{"compound": "bare Cu(100) substrate", "system": "ordered monolayer of the thiol C4H10S (R-SH → RS* + ½ H2, R = butyl), Γ = 3.94 molecules nm⁻², 1/cell", "method": "optB88-vdW on rev-vdW-DF2 geometries", "remark": "not checked against measurements; without the metal adatoms that real thiolates bind", "reaction energy per molecule relative to the uncoated surface and gas-phase molecules (negative = favorable) [eV]": -1.79}
{"compound": "bare m-ZrO2(-111) surface", "system": "ordered monolayer of the phosphonic acid C6H7O3P (R-PO(OH)2 → RPO3H* + H*, R = phenyl, H* on a surface anion), Γ = 2.25 molecules nm⁻², 1/cell", "method": "r²SCAN+rVV10 on rev-vdW-DF2 geometries", "remark": "not checked against measurements; protons moved, so the layer isn't quite the equation's product", "reaction energy per molecule relative to the uncoated surface and gas-phase molecules (negative = favorable) [eV]": -4.00}
{"compound": "bare W(110) substrate", "system": "ordered monolayer of the phosphonic acid C12H27O3P (R-PO(OH)2 → RPO3H* + ½ H2, R = dodecyl), Γ = 4.04 molecules nm⁻², 2/cell", "method": "rev-vdW-DF2", "remark": "not checked against measurements", "reaction energy per molecule relative to the uncoated surface and gas-phase molecules (negative = favorable) [eV]": -3.65, "monolayer formation energy per unit area from the uncoated surface and the gas (negative if favourable) [eV/nm²]": -14.7, "work function of the surface without the monolayer [eV]": 5.12}
{"compound": "bare monoclinic HfO2(-111)", "system": "ordered monolayer of the sulfonic acid C4H10O3S (R-SO3H → RSO3* + H*, R = butyl, H* on a surface anion), 2.29 molecules per nm², 1 per cell", "method": "optB88-vdW on rev-vdW-DF2 geometries", "remark": "not checked against measurements", "reaction energy per molecule relative to the uncoated surface and gas-phase molecules (negative = favorable) [eV]": -3.65}